Simulation summary

Calculations on FeCoNi4(101) (Pmmm, No. 47) with r²SCAN yield a work function φ of 4.98 eV.